According to r2SCAN+rVV10, the orthorhombic In1 K1 S1(001) surface in Cmcm, #63 (15.0 Å slab) has an ionization energy of 3.74 eV.
At the BLYP level, the matlockite-type BaFI(100) surface in P4/nmm, #129 (11.5 Å slab) shows an ionization energy of 4.89 eV.